Crystal, Space group, Case, Theory, Remark, Result
InAu₂SbBi₂, -, "(112̄0) thin film, with a thickness of about 9 Å, orientation given in the ordered crystal's own axes", GGA-PBEsol, -, calculated band gap 0.0 eV
cubic ZnS, -, "substitutional Co on the Zn site (Co_Zn), with 12.5% cobalt", r²SCAN+rVV10, -, net spin moment of the cell 3 μB; largest spin moment on one atom 2.422 μB
Ir8Co, I4/mmm, "(100) surface, 4.0 Å film", LDA+SOC, -, net magnetic moment 0.2 μB per atom
Cu2InGaSe2Te2, C2, "(100) surface, 14.7 Å film", SG4, -, electron affinity 3.8 eV
Sb2SnSe5, P1, "neutral Se vacancy (site 1 of 5), 32-atom cell", rVV10, -, calculated widest gap near the Fermi level 0.735 eV; calculated gap between filled and empty levels 0.735 eV
Au₄LiPd₂, "Immm, orthorhombic", -, GGA-PBEsol, -, volume 16 Å³ per atom
Sc2AgSi2, P4/mbm, "neutral Xe interstitial, 30-atom cell, from the pure elements", r²SCAN, -, formation energy 6.5 eV
RhPtGe₂, "Pmn2₁, orthorhombic", -, GGA-PBEsol, -, density of states within about 0.2 eV of the Fermi level 0.185 states/eV per atom
Mg3YNi8, R3m, -, vdW-DF, -, density of states within about 0.4 eV of the Fermi level 0.909 states/eV per atom
TiNb₂Al₂, "P4/mbm, tetragonal", "substitutional Mo on the Ti site (Mo_Ti), substitution level 1/6", HSE06, -, substitution energy 0.4 eV
HfO2, Pca21, "H substituting for O (4-fold site), 6.25% H", GGA-PBEsol, -, net spin moment of the cell 1 μB; largest spin moment on one atom 0.088 μB
Fe₃Ga₂ (101̄1), "R3̄m, rhombohedral", 13.5-Å-thick slab, GGA-PBEsol, -, density of states within about 0.2 eV of the Fermi level 0.751 states/eV per atom; spin polarisation near the Fermi level -28.49 %; largest spin moment on one atom 2.668 μB
Ga4Al2AsSb5, C2, "(100) surface, 12.8 Å film", LDA, doubtful: it includes the strain energy of another functional's geometry, surface energy 0.7 J/m²
Pb₃SSe₂, "P2₁/m, monoclinic", -, r²SCAN, -, formation energy -0.7 eV per atom
Zr2Ti2Se5Te3, P1, -, HSEsol, -, density of states within about 0.4 eV of the Fermi level 0.208 states/eV per atom
Ta₂Pd₉Te, "P4/mmm, tetragonal", "substitutional Nb on the Ta site (Nb_Ta), substitution level 1/4", r²SCAN, -, substitution energy 0.2 eV
layered LiMoO2, R-3m, "(10-10) surface, 8.0 Å film", PET-MAD-S 1.6 (machine-learned potential), -, surface energy 1.6 J/m²
HgCd₂ (001), "I4/mmm, tetragonal", 8.7-Å-thick slab, r²SCAN, -, mean distance to the nearest neighbour 2.885 Å; distance between the film's outermost nuclei 6.697 Å; shortest distance between two atoms 2.878 Å
SrCaCr₂O₈, "I4̄m2, tetragonal", -, HSE06, -, calculated widest gap near the Fermi level 3.929 eV; calculated gap between filled and empty levels 3.929 eV
FeCo₇ (112̄0), "P6̄m2, hexagonal", 4.9-Å-thick slab, HSE06, -, spin polarisation near the Fermi level 37.91 %; largest spin moment on one atom 3.344 μB
BeZnS2, -, "(010) film, about 7 Å thick ({110} on the underlying cubic axes), with Se for the outermost S", HSE06, -, calculated smallest direct gap 4.171 eV
ScHfRhZn, "F4̄3m, cubic", "substitutional Fe on the Rh site (Fe_Rh), substitution level 1/8", r²SCAN, -, substitution energy 1.9 eV
Tl3OAt, P63/mmc, "(10-10) surface, 12.4 Å film", EV93, -, electron affinity 2.6 eV
WPdNi₄, "F4̄3m, cubic", -, HSE12, -, density of states within about 0.4 eV of the Fermi level 0.474 states/eV per atom